Calculated properties

Task: estimate the r2SCAN+rVV10 result for tetragonal (P42/nmc) ZrO2:Sc with Sc at a cation-site fraction of 12.5% and compensating V_O at an O-site fraction of 3.12% (Zr28Sc4O62 SQS supercell, one configuration, matched to the polar phase's (111) plane at -2% biaxial strain, own lowest-energy orientation).
Answer: volume per cation 33.08 Å3 and average in-plane stress (positive = tensile, negative = compressive) -2.4 GPa

Task: estimate the rev-vdW-DF2 result for the band of the Si-B stretch of BH2 bonded to two Si (mixed with the wag of BH2 bonded to two Si; the higher in wavenumber of 2 such; one mode per cell) at the reacting site after the step BH3(g) + H* → BH2* + H2(g) (at a surface Si atom) on hydrogen-terminated Si(001) 2×1 surface (supercell cross-section 2.4 nm²) (remark: other bonds also changed, which the equation doesn't show; the product may have lower forms).
Answer: band position (harmonic approximation) 655 cm^-1

Q: What does PW6B95-D3(BJ)//ωB97X-D3(BJ) give for the gas-phase oxidative addition Rh(EtCp) + GeH4 → RhH(EtCp)(GeH3) (remark: the same calculation in ωB97M-V missed its lab check on transition metals' reaction enthalpies; a species has a lower isomer)?
A: The 298 K reaction enthalpy is -167.2 kJ/mol.

Task: estimate the DFT-r2SCAN result for P at the Σ27 (115)[1-10] symmetric tilt grain boundary in fcc Cu (substituting on the most open Cu site, one solute atom per 1.00 nm²) (remark: this method missed its lab check).
Answer: energy change on moving the solute from a substitutional site in bulk Cu to the segregation site 0.15 eV

Q: What does DD-PBE0 on HSE06 geometries give for a copper atom occupying a magnesium lattice site in rock-salt MgO (charge +1, spin 1, about Oh symmetry, nucleus: Mg with 6 O at 2.08 to 2.11 Å, 2.98 Å from the atom with the most spin, mean of 12 alike)?
A: The spin density integrated over the atom's Voronoi cell is -0.002 electrons.

Task: estimate the DFT-HSE06 result for a complex of an aluminum atom occupying a lanthanum lattice site and an aluminum atom occupying a lanthanum lattice site in A-type La2O3 (charge +1, spin 1/2, about C1 symmetry, nucleus: O with 1 Al at 1.77 Å and 3 La at 2.53 to 2.66 Å, 3.04 Å from the atom with the most spin, mean of 2 alike).
Answer: principal component of A(¹⁷O) with the smallest absolute value 1.47 MHz, principal component of A(¹⁷O) with the second-largest magnitude 1.68 MHz, largest-magnitude principal value of the ¹⁷O hyperfine tensor -13.5 MHz and core correction A1c to the ¹⁷O Fermi-contact hyperfine coupling 4.09 MHz

Q: What does ωB97M-V/SMD//B3LYP-D4 with no outer waters give for the complexation reaction [TeO(OH)2(H2O)] + H4SiO4 ⇌ [Te(H3SiO4)(OH)3] + H2O in aqueous medium (ligand, in any protonation state: silicate) (remark: not checked against measurements, and ωB97M-V/SMD's mean absolute error on binding constants is 9.3 log units)?
A: The decimal logarithm of the equilibrium constant K at 25 °C is 0.7 and the standard Gibbs free energy of reaction at 25 °C is -4.0 kJ/mol.

Task: estimate the ωB97X-D3(BJ) result for the gas-phase protolysis WH2Cp2 + H2O2 → WH(OOH)Cp2 + H2.
Answer: W–H interatomic distance for the bond that reacts in the first reactant 1.70 angstrom, Mayer bond order in reactant 1 of the W–H bond involved in the reaction 0.90, W Hirshfeld charge (first reactant) 0.17 e, H–O bond length (reacting bond, second reactant) 0.97 angstrom and H–O Mayer bond order in the second reactant (reacting bond) 0.98

Task: estimate the DD-PBE0 on HSE06 geometries result for a complex of a germanium atom occupying an aluminum lattice site and a lithium atom occupying an aluminum lattice site in wurtzite AlN (charge 0, spin 1/2, about Cs symmetry, nucleus: N with 4 Al at 1.89 to 1.91 Å, 2.88 Å from the atom with the most spin, mean of 2 alike).
Answer: ¹⁴N Fermi contact hyperfine constant 3.48 MHz, axial part b of the ¹⁴N hyperfine interaction (A∥ = a_iso + 2b) 2.52 MHz, ¹⁴N nuclear quadrupole coupling constant 0.20 MHz and spin density integrated over the atom's Voronoi cell 0.043 electrons

Task: estimate the rev-vdW-DF2 result for an ordered monolayer of the thiol C7H8S (R-SH → RS* + H*, R = benzyl, H* on a surface anion) on bare monoclinic ZrO2(-111) substrate (packing density 4.51 molecules/nm², 2 per supercell) (remark: this kind of calculation missed its lab check; such changes were mostly too negative; protons moved, so the layer isn't quite the equation's product).
Answer: work function change upon coating (vacuum level shift, no band bending) -1.27 eV

Task: estimate the DFT-r2SCAN result for vacancy-assisted cobalt migration in IrSi (#62) (Si sublattice, paired with V_Si, lattice parameters b < a < c) (remark: not checked against measurements).
Answer: binding energy of the solute–vacancy pair (positive values mean binding) 0.31 eV

Task: estimate the r2SCAN on HSE06 geometries result for vanadium (V, which isn't a vacancy) on Hf's site in HfSiO4 (I41/amd) (charge 0, spin 1/2, about D2d symmetry, nucleus: O with 1 Si at 1.63 Å, 1 V at 2.05 Å and 1 Hf at 2.27 Å, 2.05 Å from the atom with the most spin, mean of 4 alike) (remark: in a test radical the isotropic part was over 25% off the all-electron value).
Answer: isotropic part of the ¹⁷O hyperfine tensor 4.96 MHz and axial component of the ¹⁷O hyperfine tensor, (A∥ − A_iso)/2 -3.50 MHz

Q: What does r2SCAN with a full core hole give for an O atom (neighbours Ga at 1.90 Å (which has 4 O), Ga at 1.93 Å (4 O), Zn at 2.04 Å (4 O), In at 2.33 Å (5 O); 3.16 Å from the defect) at an O vacancy (charge 0; the missing O was bonded to 2 In and 2 Zn; nearest metals In at 1.5 Å, Zn at 1.8 Å, Zn at 2.2 Å, Ga at 3.0 Å and In at 3.1 Å) in amorphous In-Ga-Zn-O (In:Ga:Zn = 1:1:4) (1 eV smearing, energy calibration from the experimental ZnO peak position) (remark: such values missed their lab check; a learned potential made the glass)?
A: The onset energy of the oxygen K-edge NEXAFS spectrum at the 0.25 Mb level is 532.68 eV, the absorption-weighted mean photon energy ⟨E⟩ at the O K edge from 528 to 548 eV is 538.71 eV, the 1st peak energy in O K-XANES (of 2 peaks) is 534.7 eV and the absorption peak position E_peak at the O K edge (peak 2 of 2) is 539.3 eV.

Q: What does DFT-HSE06 give for Al on Ti's site next to N on O's site in anatase TiO2 (I41/amd) (charge +1, spin 1/2, about Cs symmetry, nucleus: N with 1 O at 1.33 Å, 1 Al at 1.88 Å and 1 Ti at 1.95 Å, part of the defect and with the most spin)?
A: The ¹⁴N HFC principal value Aii (lowest in magnitude) is -6.53 MHz, the intermediate-magnitude principal value of the ¹⁴N hyperfine tensor is -9.67 MHz, the largest-magnitude principal value of the ¹⁴N hyperfine tensor is 94.3 MHz and the core spin-polarisation contribution to the ¹⁴N Fermi contact term is -34.4 MHz.

Task: estimate the spin-polarized r2SCAN+rVV10 on geometries relaxed without spin result for a shorted capacitor of polar (Pca21) Hf0.5Zr0.5O2 (001) between Ta-ended TaN(111) electrodes (8 cation planes thick, ordered alloy, rock-salt TaN strained to fit the film, abrupt single-domain model, polarization counted from cubic fluorite, with 1/2 N added for each outermost cation at its top interface, polarized away from the top interface) (remark: not checked against measurements; an electrode reconstructed; an electrode reconstructed in the reference capacitor; includes any change in the interface's reconstruction).
Answer: nitridation energy of the stoichiometric interface (relative to N2 at 0 K, uncorrected) -4.16 eV per N added

Task: estimate the RPBE result for P on Se's site next to a vacancy of Se in 2H-WSe2 (P63/mmc) (2H polytype, at the measured lattice, charge -1, C1 symmetry, local vibrational mode: the 3rd highest of 3) (remark: may lie within the host's longitudinal optical band).
Answer: harmonic wavenumber ν̃ 310 cm^-1

Task: estimate the r2SCAN+rVV10//rev-vdW-DF2 result for the reaction Hf(cyclo[CCHCHCHCH])Cp(NH)Cl* → Hf(cyclo[CCHCHCHCH])(NH)Cl* + (Cp)* on Hf/N-terminated HfN(100) (remark: this method puts whole depositions too far uphill).
Answer: reaction energy E_rxn, non-interacting separate adsorbates -0.49 eV

Q: What does RPBE//rev-vdW-DF2 give for the conversion of adsorbed CH3CH2OH to adsorbed CH3CHOH plus adsorbed hydrogen on Ru(0001) covered beforehand by 2.9 TMM per nm² (1.02 nm² cell, tmm: trimethylenemethane) (remark: it binds differently on the clean surface)?
A: The transition-state energy relative to that on the clean surface, both referenced to the gas phase is 1.88 eV.

Task: estimate the LAK on r2SCAN geometries result for an O atom (bonded to 4 Zn at 1.90 to 1.99 Å) in amorphous In-Ga-Zn-O (In:Ga:Zn = 2:1:3) (non-defective cell, melt-quench realization 7) (remark: such values missed their lab check; a learned potential made the glass).
Answer: nuclear quadrupole coupling constant C_Q of ¹⁷O 1.66 MHz

Task: estimate the rev-vdW-DF2 result for the reaction chd* → cyclo[CH2CHCHCHCHCH]* + H* on Rh(111) precovered with 9.9 F per nm² (1.01 nm² cell, chd: 1,3-cyclohexadiene) (remark: this method missed its lab check on clean surfaces' barriers; any barrier to entering the layer is left out).
Answer: Ea,app (from the gas-phase reactant) -2.53 eV

Task: estimate the RPBE ΔSCF on r2SCAN+rVV10 geometries result for a surface Pt atom (bonded to 9 Pt, and to Cl of the adsorbate; level with the adsorbate-free surface's top heavy atom; one of 4 alike) beside the adsorbed product of the step AlCl3 → AlCl2* + Cl* on bare Pt(111) surface (θ = 0.94 nm⁻²) (remark: its lab check passed, but had no case like this; the program warned about the relaxation's electronic state; the product may have lower forms).
Answer: BE(Pt 4f7/2) relative to the Fermi edge with single-line experimental calibration 70.92 eV and EB(Pt 4f7/2) − EB(substrate Pt 4f7/2) -0.14 eV

Q: What does DFT-HSE06 give for interstitial O near the interface of amorphous La2O3 on amorphous SiO2 (4.4 Å into the amorphous La2O3 from interface 1, bonded to 2 La + 1 Si at charge +2, bonded to 2 La + 1 Si at charge -2, Fermi level at the VBM of amorphous La2O3, against O2 molecules) (remark: one site in one model; includes a wider rearrangement of the stack; the defect moves or rebonds away from this site; not checked against measurements)?
A: The formation energy (q = -1) is 2.20 eV.

Q: What does DFT-PBEsol give for CSi (#216) (tensile axis ∥ [221], all other σij = 0) (remark: the same calculation in r2SCAN missed its lab check)?
A: The ideal tensile strength σ_ideal at the first Cauchy stress maximum is 49.2 GPa.

Q: What does transition-state theory on HSE06-D3(BJ)//r2SCAN+rVV10 give for the reaction O-SnI3* + H2O → O-SnI2(OH)* + HI (co-reactant's ligand exchange; following O-H* + SnI4 → O-SnI3* + HI; the grafted Sn is bonded to one O of the surface) on α-cristobalite SiO2(101) at a hydroxyl coverage of 4.9 nm⁻² (one OH per silanol Si) (slab area 1.63 nm² per cell) (remark: r2SCAN+rVV10 missed its lab check on barriers; the products lie above the transition state; the saddle may be that of another motion)?
A: The lg(k/s⁻¹) for passage over the barrier from the adsorbed state at 300 °C is 2.5 and the lg(k/s⁻¹) for passage over the barrier from the adsorbed state at 400 °C is 3.9.